Compound	Case	Method	Remark	Energy of the N interstitial relative to the lowest-energy N configuration there [eV]
N diffusion along the coincidence interface of W(001) with TiN(001)	domain-matched at 8:9 surface unit cells, 45° twist, TiN carrying strains of -0.2% and -0.2%	r²SCAN	this method missed its lab check; an idealized interface	0.00